DFT results

Crystal	Space group	Case	Theory	Result
Ag2TcBr4F2	P-1	-	r2SCAN+rVV10	effective hole mass along a direction 15° from the a axis 1.3 m_0; hole mass m_h at 2 degrees from [111] 1.7 m_0; hole mass m_h at 2 degrees from [01−1] 20 m_0
Ag4HgGe2S7	Cc	p-type conduction	HSE06 with spin–orbit coupling	maximum power factor divided by relaxation time at 900 K 11 ×10¹⁰ W/(m K² s)